Simulation summary

GeCSi2O8 [C2, no. 5]; MACE-MPA-0 (machine-learned potential); lowest optical phonon at the zone centre (negative if imaginary) 67.27 cm⁻¹
LiCrTe2 [P-3m1]; PET-OMat-S (machine-learned potential); elastic constant C44 40.28 GPa; Poisson's ratio (Hill average) 0.180; longitudinal speed of sound in a polycrystal 3.982 km/s; transverse speed of sound in a polycrystal 2.487 km/s; elastic Debye temperature 285.5 K
Hf3Ti5N8 [P2/m, no. 10], +3% biaxial strain parallel to (001); PW91; density of states within about 0.4 eV of the Fermi level 0.421 states/eV per atom
Zn3CS [P3m1]; DFT (PBEsol); volume 13.8 Å³/atom
Sr2HfSnO6 [Fm-3m, no. 225]; optB88-vdW; hole mass (harmonic mean over directions) 1.226 m_e
CsCl-type CaHg [Pm-3m]; DFT-LDA; density of states within about 0.2 eV of the Fermi level 0.564 states/eV per atom; mean Fermi velocity 7.718 10⁵ m/s
YPt2Ga2 [I4/mmm]; DFT (PBE); density of states within about 0.2 eV of the Fermi level 0.496 states/eV per atom
ZnIn2S4 [I-4, no. 82]; r2SCAN meta-GGA; formation energy -0.82 eV/atom
CdHgCl4 [P-4m2, no. 115]; r²SCAN+D3(BJ) (remark: doubtful: it includes the strain energy of another functional's geometry); formation energy -1.06 eV/atom
TiSiO4 [Cmmm], +1% uniaxial strain along [001]; DFT (PBE); energy relative to the unstrained cell 1.173 meV/atom; uniaxial stress, positive in tension 4.190 GPa
SbFeNi2O6 [R3, no. 146]; DFT (PBE) (remark: doubtful); density of states within about 0.2 eV of the Fermi level 0.346 states/eV per atom
WC-type WN, -0.5% biaxial strain parallel to (11-20); CHGNet 0.3.0 (machine-learned potential); energy relative to the unstrained cell 0.644 meV/atom; mean in-plane stress, positive in tension -1.550 GPa